1. B₂HfRu₂ [I4/mmm, no. 139]: PBEsol+DMFT max. long-lived d moment (PM state) 0.102 μB, largest instantaneous d-shell moment m_inst 1.520 μB, ratio of the quasiparticle effective mass to the band mass 1.106
2. chi-Co₃W, uniaxial [0001] strain of -3%: PBEsol+DMFT max. long-lived d moment (PM state) 0.204 μB, largest instantaneous d-shell moment m_inst 1.452 μB, ratio of the quasiparticle effective mass to the band mass 1.479
3. CoInSc₂ [P4/mmm, no. 123], (100) in-plane biaxial strain of -0.5%: PBEsol+DMFT max. long-lived d moment (PM state) 0.588 μB, largest instantaneous d-shell moment m_inst 1.521 μB, ratio of the quasiparticle effective mass to the band mass 1.754
4. Co2FePd5 [I4/mmm]: PBEsol+DMFT max. long-lived d moment (PM state) 2.975 μB, largest instantaneous d-shell moment m_inst 3.086 μB
5. KLaO₆Ti₂ [C2/m, no. 12]: PBEsol+DMFT max. long-lived d moment (PM state) 0.000 μB, largest instantaneous d-shell moment m_inst 1.202 μB
6. GaMoTi₂ [Fm3̄m, no. 225]: PBEsol+DMFT max. long-lived d moment (PM state) 0.104 μB, largest instantaneous d-shell moment m_inst 1.645 μB, ratio of the quasiparticle effective mass to the band mass 1.150
7. Pt₂Se₅TeTi [Cm, no. 8]: PBEsol+DMFT max. long-lived d moment (PM state) 0.080 μB, largest instantaneous d-shell moment m_inst 1.483 μB
8. Hf₂N₆NbZr₃ [P6̄m2, no. 187]: PBEsol+DMFT max. long-lived d moment (PM state) 0.065 μB, largest instantaneous d-shell moment m_inst 1.581 μB, ratio of the quasiparticle effective mass to the band mass 1.011
9. AgO₂Pd [Pmmm, no. 47], (001) in-plane biaxial strain of -2%: PBEsol+DMFT max. long-lived d moment (PM state) 0.014 μB, largest instantaneous d-shell moment m_inst 0.870 μB, ratio of the quasiparticle effective mass to the band mass 1.014
10. N₄TiV₂W [P3m1, no. 156]: PBEsol+DMFT max. long-lived d moment (PM state) 0.140 μB, largest instantaneous d-shell moment m_inst 1.692 μB, ratio of the quasiparticle effective mass to the band mass 1.192
11. A15 PbV₃ [Pm3̄n, no. 223]: PBEsol+DMFT max. long-lived d moment (PM state) 0.426 μB, largest instantaneous d-shell moment m_inst 1.984 μB, ratio of the quasiparticle effective mass to the band mass 1.473
12. C₂CrMoNbV [P4mm, no. 99]: PBEsol+DMFT max. long-lived d moment (PM state) 0.208 μB, largest instantaneous d-shell moment m_inst 1.926 μB, ratio of the quasiparticle effective mass to the band mass 1.173
13. C38-type AlGeMn, external pressure of 20 GPa: PBEsol+DMFT max. long-lived d moment (PM state) 1.703 μB, largest instantaneous d-shell moment m_inst 2.410 μB
14. 1T-NbS₂: PBEsol+DMFT max. long-lived d moment (PM state) 0.149 μB, largest instantaneous d-shell moment m_inst 1.675 μB, ratio of the quasiparticle effective mass to the band mass 1.118
15. TiW₃ [Fm3̄m, no. 225], lattice fixed to that of W₃Mo: PBEsol+DMFT max. long-lived d moment (PM state) 0.115 μB, largest instantaneous d-shell moment m_inst 1.588 μB, ratio of the quasiparticle effective mass to the band mass 1.047
16. Ag₃Al₄Ti [P4/mmm, no. 123], lattice fixed to that of Ag₃CoAl₄: PBEsol+DMFT max. long-lived d moment (PM state) 0.117 μB, largest instantaneous d-shell moment m_inst 1.621 μB, ratio of the quasiparticle effective mass to the band mass 1.062
17. HfZr2VN4 [Pmmm]: PBEsol+DMFT max. long-lived d moment (PM state) 1.953 μB, largest instantaneous d-shell moment m_inst 2.422 μB
18. Hf4Ta2Nb2Si3Ge [C2]: PBEsol+DMFT max. long-lived d moment (PM state) 0.109 μB, largest instantaneous d-shell moment m_inst 1.688 μB, ratio of the quasiparticle effective mass to the band mass 1.025
19. Hf2TiS2Se4 [P3m1], -4.5% biaxial strain in the (0001) plane: PBEsol+DMFT max. long-lived d moment (PM state) 0.000 μB, largest instantaneous d-shell moment m_inst 1.480 μB, ratio of the quasiparticle effective mass to the band mass 1.060
20. Fe₂Sb₂Sr [P3̄m1, no. 164], lattice fixed to that of SrMn₂Sb₂: PBEsol+DMFT max. long-lived d moment (PM state) 2.457 μB, largest instantaneous d-shell moment m_inst 2.688 μB
21. CdCo₂P₂ [I4/mmm, no. 139]: PBEsol+DMFT max. long-lived d moment (PM state) 0.194 μB, largest instantaneous d-shell moment m_inst 1.359 μB, ratio of the quasiparticle effective mass to the band mass 1.362
22. CrIr₃ [Pm3̄m, no. 221], uniaxial [111] strain of +2%: PBEsol+DMFT max. long-lived d moment (PM state) 1.163 μB, largest instantaneous d-shell moment m_inst 2.350 μB, ratio of the quasiparticle effective mass to the band mass 1.867
23. RbTl2NbSe4 [I-42m]: PBEsol+DMFT max. long-lived d moment (PM state) 0.055 μB, largest instantaneous d-shell moment m_inst 1.674 μB
24. InRuAs [P-62m]: PBEsol+DMFT max. long-lived d moment (PM state) 0.130 μB, largest instantaneous d-shell moment m_inst 1.495 μB, ratio of the quasiparticle effective mass to the band mass 1.160
25. full-Heusler Co₂GeMn, external pressure of 7.5 GPa: PBEsol+DMFT max. long-lived d moment (PM state) 3.337 μB, largest instantaneous d-shell moment m_inst 3.528 μB
26. AsLaORh [P4/nmm, no. 129]: PBEsol+DMFT max. long-lived d moment (PM state) 0.133 μB, largest instantaneous d-shell moment m_inst 1.206 μB, ratio of the quasiparticle effective mass to the band mass 1.138
27. SeV₂ [P4/nmm, no. 129]: PBEsol+DMFT max. long-lived d moment (PM state) 0.270 μB, largest instantaneous d-shell moment m_inst 1.904 μB, ratio of the quasiparticle effective mass to the band mass 1.304
28. NTiV [P3m1, no. 156]: PBEsol+DMFT max. long-lived d moment (PM state) 0.180 μB, largest instantaneous d-shell moment m_inst 1.858 μB, ratio of the quasiparticle effective mass to the band mass 1.314
29. SnTi₂Zn [I4/mmm, no. 139]: PBEsol+DMFT max. long-lived d moment (PM state) 0.327 μB, largest instantaneous d-shell moment m_inst 1.704 μB, ratio of the quasiparticle effective mass to the band mass 1.363
30. GaMgRu [Cmcm, no. 63]: PBEsol+DMFT max. long-lived d moment (PM state) 0.094 μB, largest instantaneous d-shell moment m_inst 1.378 μB, ratio of the quasiparticle effective mass to the band mass 1.137
31. Al₃CoGe₂Sc₃ [P6̄2m, no. 189]: PBEsol+DMFT max. long-lived d moment (PM state) 0.067 μB, largest instantaneous d-shell moment m_inst 1.374 μB, ratio of the quasiparticle effective mass to the band mass 1.068
32. Ba₂FeLi [R3m, no. 160]: PBEsol+DMFT (remark: not the ground state) max. long-lived d moment (PM state) 2.754 μB, largest instantaneous d-shell moment m_inst 2.820 μB